{"compound": "BP (F-43m) with 6.25% of the B atoms replaced by C (2.7×10²¹ cm⁻³)", "system": "neutral dopants arranged periodically, fixed undoped r2SCAN cell, without spin-orbit interaction", "method": "DFT-r2SCAN", "remark": "not checked against measurements", "E(lowest split CBM level, doped) − E_CBM(undoped) [eV]": -0.216, "spectral weight of the lowest level of the split conduction band edge [%]": 90, "E(2nd-lowest split CBM level, doped) − E_CBM(undoped) [eV]": 0.635, "unfolding weight of the second CBM sublevel in order of increasing energy [%]": 8}
{"compound": "single Pb adatom on H-terminated Si(111) (one H per surface Si atom)", "method": "r²SCAN+rVV10", "remark": "it has partly or wholly broken a bond of the surface", "nearest-neighbor H distance at the lowest-energy site [Å]": 1.85, "had at the global-minimum site (zero at the clean surface's outermost atom) [Å]": 1.16, "net Bader charge at the lowest-energy adsorption site [e]": 0.60, "absolute Hirshfeld spin moment of the adatom at its most stable site [μ_B]": 0.00}
{"compound": "amorphous phase of Zn2SiO4", "system": "reaction Si-O + NH3 → Si-NH2 + H-O of one molecule with one Si-O bond, arithmetic mean across 3 typical bonds", "method": "rev-vdW-DF2 on r²SCAN+rVV10 geometries", "remark": "the same calculation in r2SCAN+rVV10 missed its lab check on reaction energies; a learned potential made the glass; the search is unsure in glasses with a metal; at some sites the attacked bond doesn't fully break", "reaction energy relative to the gas-phase molecule and the pristine glass (negative = exothermic) [eV]": 1.25}
{"compound": "surface reaction SiH3N(CH3)2* → SiH2N(CH3)2* + H* on CsCl-type RuSi (110), Ru/Si-terminated, carrying 7.2 Cl per nm² beforehand", "system": "slab cell with a surface area of 0.97 nm²", "method": "harmonic transition-state theory on rev-vdW-DF2", "remark": "this method missed its lab check on clean surfaces' barriers; the surface itself rearranges; the layer rearranges into a higher form than its reference, and a lower one may exist; the barrier may be too high, as the path starts above the reactants' lowest state; may be too fast, as any rise to the separated fragments isn't counted", "log10 of the forward rate constant in s⁻¹ at 200 °C": 8.0, "log10 of the forward rate constant in s⁻¹ at 300 °C": 8.9, "log10 of the forward rate constant in s⁻¹ at 400 °C": 9.6}
{"compound": "Mn cluster with 3 atoms on Ag(111)", "system": "most stable structure located, not reacted with the substrate", "method": "DFT-PBEsol", "remark": "the same calculation in r2SCAN+rVV10 missed its lab check; a cluster changed between flat and heaped in this method", "Eb/n relative to isolated adatoms (positive = attractive) [eV]": 0.38, "dissociation energy for loss of one atom as an isolated adatom [eV]": 0.90, "energy released per atom on forming the adsorbed cluster from free gas-phase atoms (positive if exothermic) [eV]": 2.68}
{"compound": "SiH2Cl adsorbed on the Si-terminated (110) face of Mo3Si after preadsorption of 3.7 PF3 species per nm²", "system": "slab cell with a surface area of 1.35 nm²", "method": "rev-vdW-DF2", "closest Si(ads)–Mo(surf) contact [Å]": 2.48, "shortest Si(adsorbate)–Si(surface) bond length [Å]": 2.58, "closest H(ads)–Mo(surf) contact [Å]": 1.77, "longest Si-H bond length in the adsorbate [Å]": 1.85, "internal Si-Cl bond length of the adsorbate [Å]": 2.12}
{"compound": "elementary step Ni(CH2CHCH2)2(ads) + H(ads) → Ni(CH2CHCH2)(ads) + CH3CHCH2(ads) on the Al-terminated (10-11) surface of Ni2Al3", "method": "r²SCAN+rVV10//rev-vdW-DF2", "remark": "the same calculation in rev-vdW-DF2 missed its lab check; a lower path, on which other bonds change too, may exist; an earlier saddle may be higher", "ETS − EIS, with the reactants adsorbed separately as the initial state [eV]": 1.35}
{"compound": "amorphous gallium-zinc oxide (1:2 Ga:Zn)", "system": "O atom (bonded to 3 Zn; 3.53 Å from the defect) at an O vacancy (charge +2; the missing O was bonded to 1 Ga and 3 Zn; nearest metals Zn at 2.3 Å, Zn at 2.8 Å, Zn at 3.3 Å, Zn at 3.3 Å and Zn at 3.6 Å)", "method": "DFT-r2SCAN", "remark": "such values missed their lab check; a learned potential made the glass; includes a lasting rearrangement of the glass", "¹⁷O quadrupolar coupling constant C_Q [MHz]": 5.72, "EFG asymmetry parameter η": 0.48}